| crystal | space group | case | method | formation energy with the Fermi level at midgap [eV] |
|---|---|---|---|---|
| GaAlP2 (gallium aluminum phosphide) | P-4m2 | antisite Ga on the Al sublattice (Ga_Al), in the growth environment that most promotes this defect | r2SCAN with HSE06 band edges | 0.01 |
| MgSO4 (magnesium sulphate) | Pnma | Tb at the Mg position (Tb_Mg), in the growth environment that most promotes this defect | r2SCAN with HSE06 band edges | 1.53 |